Calculated properties

Calculations on ZnHfO₃ (space group R3c) (+0.75% uniaxial strain parallel to [1-100]) with GGA-PBEsol (remark: without LO-TO splitting) yield a maximum zone-center phonon frequency (no LO-TO splitting) of 743 cm⁻¹. With r²SCAN, we obtain for V₄NbSi₄ (space group I4/m) a lowest zone-center optical phonon frequency (negative if imaginary) of -187.6 cm⁻¹. Calculations on CaCu (space group R-3m) with HSE yield a mean density of states in a window of roughly ±0.2 eV centred on E_F of 0.424 states/eV per atom. With DFT-LDA, we obtain for CsRbCaI₄ (space group I4mm) an electron effective mass of 0.53 mₑ. With SCAN, we obtain for VRhSb (space group F-43m) (at 5 GPa) a total magnetic moment per atom of 0.3 μ_B/atom. Calculations on BeZnTe2 (space group Cm) with r²SCAN yield an orientationally averaged electronic relative permittivity ε_r,∞ of 7.367 and a long-wavelength refractive index n_∞ averaged over polarisation directions of 2.714. Calculations on YAgTe₂ (space group P-3m1) with r2SCAN+D3(BJ)-ATM yield an electron effective mass of 0.50 mₑ. With LC-ωPBE, we obtain for tetragonal SrHfO₃ (-0.75% equibiaxial strain in (110)) a theoretical bandgap of 11.3 eV. Experimentally, unstrained SrHfO3 (cubic perovskite, Pm-3m) has a band gap of 6.1 eV. With GGA-PBEsol, we obtain for Rb₂TiCl₄Br₂ (space group I4/mmm) a lowest zone-center optical phonon frequency (negative if imaginary) of 19.62 cm⁻¹, an orientationally averaged electronic relative permittivity ε_r,∞ of 3.698 and a long-wavelength refractive index n_∞ averaged over polarisation directions of 1.923. With r²SCAN, we obtain for Zn₄S₂SeTe (space group Pm) a volume of 22 Å3/atom. Calculations on ZnAlPS (space group R3m) with PET-OMAD-S (machine-learned potential) (remark: without LO-TO splitting) yield a maximum zone-center phonon frequency (no LO-TO splitting) of 453 cm⁻¹. With r²SCAN, we obtain for Ta2W4Nb (space group R-3m) a formation energy per atom of -0.1 eV per atom.